{"formula": "Zr8Ir3Rh3Co2", "sg": "Cm", "xc": "HSE06", "remark": "doubtful: it includes the strain energy of another functional's geometry", "mixing energy relative to Zr4Rh3Co and Zr4Ir3Co in the Pm structure [meV/atom]": -11.01}